DFT results

ScGaO3 (P6_3cm, hexagonal); r2SCAN; B/G ratio 2.15; P-wave velocity V_P 8.03 km s⁻¹; transverse elastic wave velocity v_t 4.30 km s⁻¹; average acoustic velocity 4.81 km s⁻¹; Debye characteristic temperature 646 K; κ_ph,min 1.9 W/(m·K)
MnTi2SbO8 (Cmmm); r²SCAN+U; B/G ratio 2.23; P-wave velocity V_P 7.97 km s⁻¹; transverse elastic wave velocity v_t 4.23 km s⁻¹; average acoustic velocity 4.72 km s⁻¹; Debye characteristic temperature 635 K; κ_ph,min 1.9 W/(m·K)
MnTi2S4 (C2/m, monoclinic); r2SCAN; B/G ratio 1.49; P-wave velocity V_P 5.96 km s⁻¹; transverse elastic wave velocity v_t 3.55 km s⁻¹; average acoustic velocity 3.93 km s⁻¹; Debye characteristic temperature 449 K; κ_ph,min 1.1 W/(m·K)
CrIr (Pmma, orthorhombic); r2SCAN (remark: metallic, and in good metals electrons carry most of the heat); B/G ratio 1.65; P-wave velocity V_P 5.29 km s⁻¹; transverse elastic wave velocity v_t 3.06 km s⁻¹; average acoustic velocity 3.40 km s⁻¹; Debye characteristic temperature 425 K; κ_ph,min 1.1 W/(m·K)
Y6C2SeS3 (C2/m, monoclinic); r2SCAN (remark: metallic, and in good metals electrons carry most of the heat); B/G ratio 1.44; P-wave velocity V_P 6.18 km s⁻¹; transverse elastic wave velocity v_t 3.71 km s⁻¹; average acoustic velocity 4.11 km s⁻¹; Debye characteristic temperature 449 K; κ_ph,min 1.0 W/(m·K)
BaAg2SiSe2S2 (C2, monoclinic); r²SCAN+rVV10; B/G ratio 2.53; P-wave velocity V_P 3.72 km s⁻¹; transverse elastic wave velocity v_t 1.89 km s⁻¹; average acoustic velocity 2.12 km s⁻¹; Debye characteristic temperature 218 K; κ_ph,min 0.50 W/(m·K)
TlPaS3 (R-3, rhombohedral); r²SCAN+rVV10; B/G ratio 3.38; P-wave velocity V_P 2.67 km s⁻¹; transverse elastic wave velocity v_t 1.23 km s⁻¹; average acoustic velocity 1.38 km s⁻¹; Debye characteristic temperature 133 K; κ_ph,min 0.30 W/(m·K)
Ba3P2 (Ia-3, cubic); r²SCAN+rVV10; B/G ratio 3.33; P-wave velocity V_P 3.25 km s⁻¹; transverse elastic wave velocity v_t 1.51 km s⁻¹; average acoustic velocity 1.70 km s⁻¹; Debye characteristic temperature 145 K; κ_ph,min 0.29 W/(m·K)